First-principles data

Task: estimate the transition-state theory on r²SCAN+rVV10 result for the reaction Ru(acac)2(CO)2 → Ru(acac)(CO)2* + acac* (Ru(acac)2(CO)2 = bis(acetylacetonato)dicarbonylruthenium) on clean Cu(111) (1.48 nm² supercell, gas pressure 10 Pa) (remark: this method missed its lab check on sticking probabilities; a higher saddle may lie on the way; the adsorbed molecule has a nearly broken bond; the product can fall back, so it assumes a further step that takes 1 s).
Answer: log10(r_net / s⁻¹) per site at 150 °C, competing reactions neglected 3.2, log10(r_net / s⁻¹) per site at 250 °C, competing reactions neglected 2.7, log10(r_net / s⁻¹) per site at 350 °C, competing reactions neglected 2.3 and log10(r_net / s⁻¹) per site at 450 °C, competing reactions neglected 0.8

Task: estimate the r²SCAN+rVV10 result for the reaction O-H* + HfCl4 → O-HfCl3* + HCl at a full inhibitor layer of (dimethylamino)dimethyl(3,3,3-trifluoropropyl)silane (bound by SiMe2(C2H4CF3)(NMe2) + H* → SiC5H10F3* + C2H7N; 2.1 per nm²), less one molecule per cell, on amorphous SiO2 with 4.1 OH per nm² (1.45 nm² cell) (remark: one patch of a glass that a learned potential made; the slab has a lower form).
Answer: reacting H-Cl distance at the transition state 1.44 Å, reacting Hf-O distance at the transition state 2.04 Å, reacting O-H distance at the transition state 1.38 Å and reacting Hf-Cl distance at the transition state 2.74 Å